First-principles data

Task: estimate the r2SCAN+rVV10 result for the reaction Si-O + H2S → Si-SH + H-O of one molecule with one Si-O bond in organosilicate glass (SiCOH) with one methyl group to each Si (modelled as Si22C22O33H66) (at one 1.63 Å bond picked as typical, with the attacked Si bonded to 3 O and 1 C, and the leaving O to 2 Si at an angle of 133° to the bond, before the molecule comes) (remark: the glass is a bond-switching model).
Answer: Bader charge of the attacked Si 3.15 e and Bader charge of the leaving O -1.64 e

Q: What does HSE06 ΔSCF on r2SCAN geometries give for an In atom (neighbours O at 2.08, 2.11, 2.14, 2.29, 2.38 and 2.53 Å; nearest metal In at 3.15 Å; 2.24 Å from the defect) at an O vacancy (charge +2; the missing O was bonded to 3 In; nearest metals In at 2.0 Å, In at 2.0 Å, In at 2.2 Å, In at 3.4 Å and In at 3.4 Å) in amorphous In-Zn oxide (In:Zn = 2:1) (remark: not checked against measurements; a learned potential made the glass; without the cell's charged background, about 0.2 eV higher per unit of positive charge)?
A: The core-level In 3d binding-energy shift (relative to its element's mean in the defect-free film) is -0.11 eV.

Q: What does transition-state theory on r2SCAN+rVV10 give for the reaction Ge-S + H2S → Ge-SH + H-S of one molecule with one Ge-S bond in amorphous GeS2 (at one 2.14 Å bond picked for a low transition state, with the attacked Ge bonded to 3 S, and the leaving S to 2 Ge at an angle of 100° to the bond) (remark: not checked against measurements; a learned potential made the glass; may be several orders of magnitude too high; the attacked bond doesn't fully break; no tunnelling or back reaction)?
A: The log10 of the rate constant in s⁻¹ (once the molecule is beside the bond, 25 °C) is -1.0 and the log10 of the rate per bond in s⁻¹ (in equilibrium with the gas at 1 bar, 25 °C) is -1.0.

Task: estimate the r2SCAN+rVV10 result for a single Au atom adsorbed on Al(100).
Answer: distance to the nearest Al atom (at its lowest site) 2.47 Å, height above the clean surface's outermost atom (at its lowest site) 0.70 Å and magnitude of its Hirshfeld spin moment (at its lowest site) 0.00 μB

Q: What does HSE give for interstitial titanium (Ti_i) in CdI2-type HfS2 (remark: a lower state may be missing; a further charge may be stable; this method missed its lab check)?
A: The lowest stable charge is 0.00 e.

Task: estimate the HSE06 on r2SCAN geometries result for one additional Ga atom in a densified amorphous SiO2 network (charge +2, Fermi level at mid-gap, mean over cells' lowest sites) (remark: not checked against measurements; the glass is a bond-switching model).
Answer: solution energy (against a free Ga atom) 0.60 eV

Task: estimate the r²SCAN result for interstitial hydrogen complexed with a zinc-for-copper substitution (H_i–Zn_Cu) in cubic Cu2O (space group Pn-3m, #224) (charge 0, C1 but nearly Cs symmetry) (remark: the structure may be metastable in r2SCAN).
Answer: bond length H-Zn (at the defect) 1.610 Å and net spin moment 0 μB

Task: estimate the HSE06 ΔSCF on r2SCAN+rVV10 geometries result for a Cl atom (bonded to Ti, and to Al of the surface; one of 2 alike) of intact adsorbed TiCl4 on AlN(0001) with 75% F coverage relative to the top-layer Al sites (coverage 1.00 per nm²) (remark: not checked against measurements; the slab has an unscreened polarization field; a bond of the surface opens).
Answer: core-level Cl 2p3/2 binding-energy shift (relative to Cl bonded to Ti in gaseous TiCl4) -0.49 eV